Calculated properties

gaseous Nb(NtBu)(NEt2)3⁻, doublet, anion of: (tert-butylimido)tris(diethylamido)niobium (TBTDEN) by ωB97X-D3(BJ) -> lowest Hirshfeld spin population on one diethylamido ligand 0.04, highest Hirshfeld spin population on one diethylamido ligand 0.09